First-principles data

Crystal	System	Theory	Remark	Result
reaction PhEt* + O* → cyclo[C(CH2CH2)CHCHCHCHCH]* + OH* on Ru(10-15)	PhEt: ethylbenzene	rev-vdW-DF2	not checked against measurements	energy of reaction with all species adsorbed separately 0.04 eV
the reaction CHC* → CH* + C* on Mo(110) precovered with 6.2 O per nm²	1.12 nm² cell	rev-vdW-DF2	not checked against measurements; the layer rearranges into a higher form than its reference, and a lower one may exist	energy of reaction with all species adsorbed separately -0.35 eV
elementary step NH(ads) + O(ads) → OH(ads) + N(ads) on W(110)	-	RPBE//rev-vdW-DF2	not checked against measurements	energy of reaction with all species adsorbed separately 1.06 eV
the reaction HCOOH* → HCO* + OH* on Ir(111)	-	optB88-vdW//rev-vdW-DF2	not checked against measurements	energy of reaction with all species adsorbed separately 0.12 eV
elementary step CHCHCHCHCH* + O* → CHCHCHCHC* + OH* on Rh(111)	-	RPBE//rev-vdW-DF2	not checked against measurements	energy of reaction with all species adsorbed separately 0.07 eV
OH- and NH-terminated β-Si<sub>3</sub>N<sub>4</sub>(0001) (6.0 OH/nm², 6.0 NH/nm²)	reaction O-H* + Hf(NO3)4 → O-Hf(NO3)3* + HNO3, slab cell with a surface area of 1.50 nm²	ωB97M-V//r2SCAN+rVV10	not checked against measurements; the slab has a lower form	energy of the adsorbed products relative to the separated reactants -0.84 eV; ΔE, separated reactants → separated products -0.04 eV; annealed-surface reaction energy, separated reactants to separated products -0.17 eV; byproduct desorption energy, E<sub>des</sub> 0.79 eV
SiHCl<sub>3</sub>* dissociation to SiHCl<sub>2</sub>* + Cl* at the (111) surface of copper	-	r2SCAN+rVV10//rev-vdW-DF2	not checked against measurements	energy of reaction with all species adsorbed separately -0.94 eV
amorphous SiO2 with 4.1 OH per nm²	reaction O-[C3H9Si]* + Mo(NtBu)2(NMe2)2 → O-Mo(NtBu)2(NMe2)* + [C3H9Si]NMe2 (Mo(NtBu)2(NMe2)2 = bis(tert-butylimido)bis(dimethylamido)molybdenum) at a full inhibitor layer of (dimethylamino)trimethylsilane (bound by SiMe3(NMe2) + H* → SiC3H9* + C2H7N; 2.8 per nm²), less one molecule per cell,, 1.45 nm² cell	ωB97M-V//r2SCAN+rVV10	not checked against measurements; one patch of a glass that a learned potential made; the slab has a lower form	energy of the adsorbed products relative to the separated reactants 0.55 eV; ΔE, separated reactants → separated products 0.27 eV